At the ωB97M-V/SMD//B3LYP-D4 level, the first transition state in the aqueous cleavage of the Ge-Si bond of GeH-Si at a corner of a ten-atom cage cut from silicon and capped with H, as on a (111) face, with Si elsewhere (a cluster model of SiGe) by water (3 further explicit waters, in pure water, direct path with no adduct; at this point: Ge-O forms and Ge-Si breaks) shows a Ge-Si WBO (bond to leaving group) of 0.35, a net atomic charge of the germanium centre from intrinsic atomic orbitals of 0.37 e, an IAO-derived partial atomic charge on the Si being displaced of -0.20 e and a forming-bond Ge–O Wiberg index of 0.48. According to ωB97M-V/SMD//B3LYP-D4, the second activated complex formed as HF splits the germanium–silicon bond of Ge(OH)2F-SiH3 (a cluster mimicking SiGe) in aqueous solution (3 further explicit waters, etchant at 1 mol/L, associative path; at this point: Ge-Si breaks and H transfer) has a Ge-Si WBO (bond to leaving group) of 0.39, a net atomic charge of the germanium centre from intrinsic atomic orbitals of 1.60 e and an IAO-derived partial atomic charge on the Si being displaced of 0.57 e. According to ωB97M-V/SMD//B3LYP-D4, the first transition state for cleavage of the Ge–Si bond in the SiGe cluster model Ge(SiH3)3-SiH3 by OH⁻ in aqueous solution (3 further explicit waters, etchant at 1 mol/L, direct path with no adduct; at this point: Ge-O forms and Ge-Si breaks) has a Ge-Si WBO (bond to leaving group) of 0.78, a net atomic charge of the germanium centre from intrinsic atomic orbitals of -0.03 e, an IAO-derived partial atomic charge on the Si being displaced of 0.18 e and a forming-bond Ge–O Wiberg index of 0.22. At the ωB97M-V/SMD//B3LYP-D4 level, the intermediate in the aqueous oxidation of the Ge-Si bond of Ge(SiH3)2(OH)-SiH3 (a cluster model of SiGe) by peracetic acid (3 further explicit waters, etchant at 1 mol/L, multistep oxidation; at this point: with the bond whole) shows a Ge-Si WBO (bond to leaving group) of 0.86, a net atomic charge of the germanium centre from intrinsic atomic orbitals of 0.20 e and an IAO-derived partial atomic charge on the Si being displaced of 0.61 e. At the ωB97M-V/SMD//B3LYP-D4 level, the transition state in the aqueous cleavage of the Ge-Si bond of GeH3-SiH3 (a cluster model of SiGe) by HF2⁻ (3 further explicit waters, etchant at 1 mol/L, direct path with no adduct; at this point: Ge-F forms, Ge-Si breaks and H transfer) shows a Ge-Si WBO (bond to leaving group) of 0.26, a net atomic charge of the germanium centre from intrinsic atomic orbitals of 0.76 e, an IAO-derived partial atomic charge on the Si being displaced of -0.06 e and a forming-bond Ge–F Wiberg index of 0.47. According to ωB97M-V/SMD//B3LYP-D4, the first intermediate in the aqueous oxidation of the Ge-Si bond of Ge(SiH3)(OH)2-SiH3 (a cluster model of SiGe) by H2O2 (1 further explicit water, etchant at 1 mol/L, multistep oxidation; at this point: with the bond whole) has a Ge-Si WBO (bond to leaving group) of 0.81, a net atomic charge of the germanium centre from intrinsic atomic orbitals of 0.75 e and an IAO-derived partial atomic charge on the Si being displaced of 0.63 e. According to ωB97M-V/SMD//B3LYP-D4, the second intermediate in the aqueous oxidation of the Ge-Si bond of Ge(OSiH3)(SiH3)2-SiH3 (a cluster model of SiGe under its native oxide) by HO2⁻ (3 further explicit waters, etchant at 1 mol/L, multistep oxidation; at this point: with the bond whole) has a Ge-Si WBO (bond to leaving group) of 0.42, a net atomic charge of the germanium centre from intrinsic atomic orbitals of 0.07 e and an IAO-derived partial atomic charge on the Si being displaced of 0.83 e. According to ωB97M-V/SMD//B3LYP-D4, the third transition state in the aqueous oxidation of the Ge-Si bond of Ge(OSiH3)3-SiH3 (a cluster model of SiGe under its native oxide) by H2O2 (3 further explicit waters, etchant at 1 mol/L, multistep oxidation; at this point: Ge-O forms, O-O breaks and H transfer) has a Ge-Si WBO (bond to leaving group) of 0.18, a net atomic charge of the germanium centre from intrinsic atomic orbitals of 1.00 e, an IAO-derived partial atomic charge on the Si being displaced of 0.92 e and a forming-bond Ge–O Wiberg index of 0.23. According to ωB97M-V/SMD//B3LYP-D4, the transition state in the aqueous cleavage of the Ge-Si bond of Ge(SiH3)F2-SiH3 (a cluster model of SiGe) by HF (3 further explicit waters, etchant at 1 mol/L, direct path with no adduct; at this point: Ge-F forms, Ge-Si breaks and 3 H transfers) has a Ge-Si WBO (bond to leaving group) of 0.13, a net atomic charge of the germanium centre from intrinsic atomic orbitals of 1.41 e, an IAO-derived partial atomic charge on the Si being displaced of -0.11 e and a forming-bond Ge–F Wiberg index of 0.62. According to ωB97M-V/SMD//B3LYP-D4, intermediate IM2 in the Ge-Si bond-breaking reaction of OH⁻(aq) with the SiGe model cluster Ge(SiH3)2F-SiH3 (3 further explicit waters, etchant at 1 mol/L, associative path; at this point: with the bond broken and a new group on the center) has a Ge-Si WBO (bond to leaving group) of 0.14, a net atomic charge of the germanium centre from intrinsic atomic orbitals of 0.84 e, an IAO-derived partial atomic charge on the Si being displaced of -0.27 e and a Wiberg bond index (WBI) for the new Ge-O bond of 0.78. According to ωB97M-V/SMD//B3LYP-D4, the second transition state in the aqueous oxidation of the Ge-Si bond of Ge(SiH3)(OH)2-SiH3 (a cluster model of SiGe) by H2O2 with HCl (3 further explicit waters, etchant at 1 mol/L, its parts already together, multistep oxidation; at this point: Ge-O forms, O-O breaks and 2 H transfers) has a Ge-Si WBO (bond to leaving group) of 0.13, a net atomic charge of the germanium centre from intrinsic atomic orbitals of 0.59 e, an IAO-derived partial atomic charge on the Si being displaced of 0.95 e and a forming-bond Ge–O Wiberg index of 0.26. At the ωB97M-V/SMD//B3LYP-D4 level, the intermediate in the aqueous oxidation of the Ge-Si bond of Ge(GeH3)2(OH)-SiH3 (a cluster model of SiGe) by H2O2 (3 further explicit waters, etchant at 1 mol/L, multistep oxidation; at this point: with the bond whole) shows a Ge-Si WBO (bond to leaving group) of 0.37, a net atomic charge of the germanium centre from intrinsic atomic orbitals of 0.14 e and an IAO-derived partial atomic charge on the Si being displaced of 0.85 e. According to ωB97M-V/SMD//B3LYP-D4, the transition state in the aqueous cleavage of the Ge-Si bond of GeH2(SiH3)-SiH3 (a cluster model of SiGe) by HF with acetic acid (3 further explicit waters, etchant at 1 mol/L, its parts already together, direct path with no adduct; at this point: Ge-F forms, Ge-Si breaks and 4 H transfers) has a Ge-Si WBO (bond to leaving group) of 0.17, a net atomic charge of the germanium centre from intrinsic atomic orbitals of 0.62 e, an IAO-derived partial atomic charge on the Si being displaced of -0.04 e and a forming-bond Ge–F Wiberg index of 0.49. At the ωB97M-V/SMD//B3LYP-D4 level, the second transition state in the aqueous cleavage of the Ge-Si bond of Ge(OH)2F-SiH3 (a cluster model of SiGe) by water (3 further explicit waters, in pure water, associative path; at this point: Ge-Si breaks) shows a Ge-Si WBO (bond to leaving group) of 0.09, a net atomic charge of the germanium centre from intrinsic atomic orbitals of 1.82 e and an IAO-derived partial atomic charge on the Si being displaced of -0.24 e. At the ωB97M-V/SMD//B3LYP-D4 level, the first transition state in the aqueous cleavage of the Ge-Si bond of Ge(OSiH3)(SiH3)2-SiH3 (a cluster model of SiGe under its native oxide) by HF2⁻ (3 further explicit waters, etchant at 1 mol/L, associative path; at this point: Ge-F forms and 2 H transfers) shows a Ge-Si WBO (bond to leaving group) of 0.96, a net atomic charge of the germanium centre from intrinsic atomic orbitals of 0.30 e, an IAO-derived partial atomic charge on the Si being displaced of 0.45 e and a forming-bond Ge–F Wiberg index of 0.10. According to ωB97M-V/SMD//B3LYP-D4, the third transition state in the aqueous oxidation of the Ge-Si bond of Ge(SiH3)F2-SiH3 (a cluster model of SiGe) by peracetic acid (3 further explicit waters, etchant at 1 mol/L, multistep oxidation; at this point: Ge-O forms, O-O breaks and H transfer) has a Ge-Si WBO (bond to leaving group) of 0.20, a net atomic charge of the germanium centre from intrinsic atomic orbitals of 0.62 e, an IAO-derived partial atomic charge on the Si being displaced of 0.91 e and a forming-bond Ge–O Wiberg index of 0.08. According to ωB97M-V/SMD//B3LYP-D4, the first transition state (TS1) in the aqueous reaction of H2O with Ge(SiH3)(OH)2-SiH3 (SiGe model cluster, Ge-Si bond cleavage) (3 further explicit waters, in pure water, associative path; at this point: Ge-O forms and 2 H transfers) has a Ge-Si WBO (bond to leaving group) of 0.94, a net atomic charge of the germanium centre from intrinsic atomic orbitals of 0.85 e, an IAO-derived partial atomic charge on the Si being displaced of 0.42 e and a forming-bond Ge–O Wiberg index of 0.24. At the ωB97M-V/SMD//B3LYP-D4 level, the second transition state in the aqueous oxidation of the Ge-Si bond of GeH2(OH)-SiH3 (a cluster model of SiGe) by peracetic acid (3 further explicit waters, etchant at 1 mol/L, multistep oxidation; at this point: Ge-O forms, Ge-Si breaks, O-O breaks and 2 H transfers) shows a Ge-Si WBO (bond to leaving group) of 0.71, a net atomic charge of the germanium centre from intrinsic atomic orbitals of 0.52 e, an IAO-derived partial atomic charge on the Si being displaced of 0.71 e and a forming-bond Ge–O Wiberg index of 0.16. At the ωB97M-V/SMD//B3LYP-D4 level, the first transition state (TS1) along the pathway by which HF breaks the Ge–Si bond of Ge(OH)3-SiH3 (a cluster representing SiGe) in water (3 further explicit waters, etchant at 1 mol/L, associative path; at this point: Ge-F forms and 2 H transfers) shows a Ge-Si WBO (bond to leaving group) of 0.91, a net atomic charge of the germanium centre from intrinsic atomic orbitals of 1.32 e, an IAO-derived partial atomic charge on the Si being displaced of 0.44 e and a forming-bond Ge–F Wiberg index of 0.14. At the ωB97M-V/SMD//B3LYP-D4 level, the transition state in the aqueous oxidation of the Ge-Si bond of Ge(SiH3)(OH)2-SiH3 (a cluster model of SiGe) by Cl2 (3 further explicit waters, etchant at 1 mol/L, one-step oxidation; at this point: Ge-Cl forms, Si-Cl forms, Ge-Si breaks and Cl-Cl breaks) shows a Ge-Si WBO (bond to leaving group) of 0.69, a net atomic charge of the germanium centre from intrinsic atomic orbitals of 0.91 e, an IAO-derived partial atomic charge on the Si being displaced of 0.39 e and a forming-bond Ge–Cl Wiberg index of 0.14. At the ωB97M-V/SMD//B3LYP-D4 level, the initial intermediate in aqueous-phase Ge–Si bond breaking by HF in the Ge(OH)3–SiH3 cluster model of SiGe (3 further explicit waters, etchant at 1 mol/L, associative path; at this point: adduct) shows a Ge-Si WBO (bond to leaving group) of 0.91, a net atomic charge of the germanium centre from intrinsic atomic orbitals of 1.34 e, an IAO-derived partial atomic charge on the Si being displaced of 0.41 e and a Wiberg bond index (WBI) for the new Ge-F bond of 0.39. According to ωB97M-V/SMD//B3LYP-D4, the first intermediate in Ge–Si bond rupture by aqueous OH⁻ attack on a Ge(GeH3)(SiH3)(OH)–SiH3 cluster representing SiGe (3 further explicit waters, etchant at 1 mol/L, associative path; at this point: adduct) has a Ge-Si WBO (bond to leaving group) of 0.96, a net atomic charge of the germanium centre from intrinsic atomic orbitals of 0.38 e and an IAO-derived partial atomic charge on the Si being displaced of 0.41 e. At the ωB97M-V/SMD//B3LYP-D4 level, the second saddle point on the path by which F⁻ cleaves the Ge–Si bond of the SiGe model compound Ge(SiH3)(OH)2-SiH3 in water (2 further explicit waters, etchant at 1 mol/L, associative path; at this point: Ge-Si breaks) shows a Ge-Si WBO (bond to leaving group) of 0.08, a net atomic charge of the germanium centre from intrinsic atomic orbitals of 1.33 e and an IAO-derived partial atomic charge on the Si being displaced of -0.30 e.